Formula, Symmetry, Functional, Bulk modulus [GPa]
Pd13Tl3, Pmm2, DFT-r2SCAN, 154
TiHf3RbN5, R3m, DFT-PBEsol, 178
InBeSiN3, Cc, DFT-r2SCAN, 194
Pd2TiSc, Fm-3m, DFT-r2SCAN, 137
Ir2BaP2, I4/mmm, r²SCAN+rVV10, 114
LaAsS, Pnma, DFT-r2SCAN, 72
AgZn2As2O8, P-1, DFT-r2SCAN, 80
TaGaO4, I41md, DFT-r2SCAN, 233
Sc6Rh16Si7, Fm-3m, DFT-r2SCAN, 199
Ta6SeS, P4mm, r²SCAN+D4, 90
Al2PBr3, I-42d, DFT-r2SCAN, 20
Cu3Ba2Si, P6/mmm, DFT-r2SCAN, 47